Calculated properties

r2SCAN meta-GGA gives LaPRh (I41md) (uniaxial ε_[110] = -2.4%, ε⊥ = 0) an average distance from each atom to its closest neighbor of 2.609 Å, a shortest P–X distance (X in the first shell) of 2.373 Å and a largest P–ligand distance in the first coordination shell of 2.390 Å.

r2SCAN meta-GGA predicts that Cu4HfSc (P4/mmm) (in the ScHfAu4 lattice) has an average distance from each atom to its closest neighbor of 2.836 Å and an average distance from the Cu site to its 10 nearest neighbors of 2.899 Å.

r2SCAN meta-GGA predicts that GeSn (Pmna) (uniaxial ε_[010] = +2%, ε⊥ = 0) has an average distance from each atom to its closest neighbor of 2.592 Å, a shortest Sn–X distance (X in the first shell) of 2.680 Å and a largest Sn–ligand distance in the first coordination shell of 2.853 Å.

r2SCAN meta-GGA gives Zr2TiAu (P4/mmm) (on the lattice of Zr2TiCu) an average distance from each atom to its closest neighbor of 2.932 Å and an average distance from the Au site to its 12 nearest neighbors of 2.990 Å.